Computed values

LDA run on Pb2V3Ti3O (space group P1) finished: density of states within about 0.4 eV of the Fermi level = 0.796 states/eV per atom